Computed values

| crystal | space group | case | method | nuclear quadrupole coupling constant CQ of ⁷³Ge [MHz] | electric field gradient asymmetry parameter | net spin within the atom's Voronoi cell [electrons] | s-orbital spin population in the atom's PAW sphere [electrons] | atomic p spin population ρp (PAW sphere) [electrons] | d-orbital spin population in the atom's PAW sphere [electrons] |
|---|---|---|---|---|---|---|---|---|---|
| rutile GeO2 | P42/mnm | N on O's site next to interstitial H, charge +1, spin 1/2, about Cs symmetry, nucleus: Ge with 5 O at 1.82 to 2.05 Å and 1 N at 1.90 Å, 1.9 Å from the atom with the most spin, mean of 2 alike | HSE06 | 40.5 | 0.22 | -0.007 | -0.007 | -0.010 | 0.002 |